Simulation summary

| Crystal | Symmetry | System | Method | Remark | Highest optical phonon frequency at Γ [cm⁻¹] |
|---|---|---|---|---|---|
| PtCu3 | Pm-3m | +1.5% biaxial strain in the (111) plane | SevenNet-l3i5 (machine-learned potential) | without LO-TO splitting | 218 |
| LiBSiO4 | I-4, #82 | under an applied pressure of 5 GPa | PBEsol | without LO-TO splitting | 985 |
| KLaTe2 | R-3m, #166 | - | PET-OMAD-S (machine-learned potential) | without LO-TO splitting | 130 |
| TiNbC | P3m1, #156 | - | PET-MAD-S 1.6 (machine-learned potential) | without LO-TO splitting | 603 |